Computed values

According to PBEsol+DMFT, hexagonal MoP ([11-20]–[0001] shear strain: +2.4%) has a largest screened d-shell local moment in the paramagnetic phase of 0.074 Bohr magnetons, a max. instantaneous d moment of 1.717 Bohr magnetons and a quasiparticle mass enhancement of 1.090.

At the rVV10 level, NbCd3 (Pm-3m) (fixed NbIr3 cell) shows an electronic density of states near the Fermi level (within about 0.2 eV) of 0.320 states/eV per atom and a Fermi velocity averaged over the Fermi surface of 5.747 10⁵ m/s.

According to r²SCAN+D3(BJ), C6Br4O6Ru2 (C2/m) (under 2 GPa) has a frequency of the lowest Γ-point optical mode (negative values denote imaginary frequencies) of 38.74 cm⁻¹.

According to DFT-HSE06, SrPbTi2O6 (Pmm2) (fixed CaPbTi2O6 cell) has a theoretical minimum direct band gap of 4.288 eV.